Computed values

Q: What does DFT-LDA give for Ag at the Cd position in tetragonal CdZn2Se3 (space group No. 119) (1/5 substitution) (remark: doubtful: it includes the strain energy of another functional's geometry)?
A: The ΔE_sub is 1.66 eV.

Task: estimate the r2SCAN meta-GGA result for Rb at the K position (8-fold site) in orthorhombic K2As3 (space group No. 69) (1/12 substitution).
Answer: ΔE_sub 0.01 eV

Q: What does HSE06 hybrid DFT give for Bi at the Ge position (9-fold site) in triclinic Ta4Pt5Ge5 (space group No. 1) (1/10 substitution) (remark: doubtful: it includes the strain energy of another functional's geometry)?
A: The ΔE_sub is 2.16 eV.

Q: What does r2SCAN+rVV10 give for Cu at the Fe position (site 1 of 3) in rhombohedral FeGa (space group No. 166) (1/13 substitution) (remark: doubtful: it includes the strain energy of another functional's geometry)?
A: The ΔE_sub is 0.69 eV.

Task: estimate the DFT (PBEsol) result for Ag substituting for In in wurtzite InN (space group P63mc) (1 in 18).
Answer: ΔE_sub 4.25 eV

Q: What does r2SCAN meta-GGA give for N at the O position (site 4 of 4) in monoclinic Ti3VO8 (space group No. 10) (1/32 substitution)?
A: The ΔE_sub is 4.01 eV.

Q: What does r2SCAN meta-GGA give for Sn at the Al position (site 1 of 2) in rhombohedral Al4Hf2ZrC6 (space group No. 166) (1/16 substitution)?
A: The ΔE_sub is 2.16 eV.

Task: estimate the HSE06 hybrid DFT result for Mn at the Ni position in cubic MgScNi4 (space group No. 216) (1/16 substitution) (remark: doubtful: it includes the strain energy of another functional's geometry).
Answer: ΔE_sub -0.23 eV